Within rev-vdW-DF2, InSeCl7 [#1] (remark: doubtful) is found to have a me* of 3.73 m0. Within HSEsol, cadmium manganese germanide (CdMnGe) [#129] (in the unit cell of CdMnSi) (remark: doubtful) is found to have a max. atomic spin moment ms of 4.164 μB. the Cr-Mn-Co-Al compound CrMnCo4Al2 [#123] was studied in HSE06 hybrid DFT (remark: doubtful: the cell isn't fully relaxed), where its average volume per atom equals 12.0 Å^3/atom. Within HISS, iridium cobalt platinum silicide (Ir2CoPtSi2) [#156] is found to have an average DOS within approximately ±0.4 eV of the Fermi level of 0.258 states/eV per atom, a spin polarization near EF of 4.06 % and a max. atomic spin moment ms of 2.262 μB. Within rev-vdW-DF2, Sn3S5Se [#156] is found to have an average volume per atom of 22.4 Å^3/atom. C10H10Br6IN2P [#12] (at 3 GPa) was studied in HSE06+D3, where its average volume per atom equals 13.9 Å^3/atom. SnC [P3m1] was studied in PET-OMat-S (machine-learned potential), where its formation energy per atom equals 1.20 eV per atom. MgCd3S3Se [Pmmm] (+1.5% biaxial strain in the (100) plane) was studied in optB88-vdW, where its average DOS within approximately ±0.2 eV of the Fermi level equals 0.078 states/eV per atom, its elastic strain energy equals 3.677 meV per atom and its mean in-plane stress (negative in compression) equals 1.826 GPa. Within HSE06 hybrid DFT, HfPtS3Te [P3m1] (on the lattice of HfSnS3Te) is found to have a computed band gap of 1.11 eV. Within vdW-DF2, Fe2RuNi2Cu [C2] (spins parallel) is found to have a net spin moment of 1.00 Bohr magnetons per atom. Zn6Te5S [#23] was studied in r2SCAN meta-GGA (remark: doubtful), where its orientationally averaged effective hole mass (harmonic average) equals 0.403 m0. Within r2SCAN meta-GGA, the Sr-Cu-Bi compound SrCuBi [#187] is found to have an elastic Debye temperature θD of 217.4 K.